Calculated properties

crystal  symmetry  system  functional  result
rhombohedral SnSi6C7  R3m  +2% biaxial (0001) strain at constant perpendicular cell length  PET-OMat-S (machine-learned potential)  energy relative to the unstrained cell 13.12 meV/atom; mean in-plane stress, positive in tension 8.941 GPa
rhombohedral Sb2MnFeO6  R3  under uniaxial strain of +3% in the [0001] direction  SevenNet-l3i5 (machine-learned potential)  energy relative to the unstrained cell 2.748 meV/atom; uniaxial stress, positive in tension 2.191 GPa
cubic ZnS  -  -1% (001) biaxial strain  PET-OMAD-S (machine-learned potential)  energy relative to the unstrained cell 1.107 meV/atom; mean in-plane stress, positive in tension -0.926 GPa
trigonal Cs2CuScCl6  P-3m1  -0.5% (11-20) biaxial strain  PBEsol  energy relative to the unstrained cell 0.321 meV/atom; mean in-plane stress, positive in tension -0.213 GPa
trigonal TiTa3Co8  P3m1  under uniaxial strain of +0.75% in the [0001] direction  EAM (force field)  energy relative to the unstrained cell 0.452 meV/atom; uniaxial stress, positive in tension 1.502 GPa
tetragonal ordered K0.25Na0.75In0.5Al0.5  P-4m2  under uniaxial strain of -0.5% in the [110] direction  MACE-MPA-0 (machine-learned potential)  energy relative to the unstrained cell 0.044 meV/atom; uniaxial stress, positive in tension -0.112 GPa
monoclinic ordered Hf0.25Ti0.75O2  P2  under uniaxial strain of -1% in the [001] direction  PBEsol  energy relative to the unstrained cell 0.867 meV/atom; uniaxial stress, positive in tension -2.461 GPa
GaPN2O  Cm  +3% biaxial strain in the (001) plane  PBEsol  energy relative to the unstrained cell 20.57 meV/atom; mean in-plane stress, positive in tension 9.080 GPa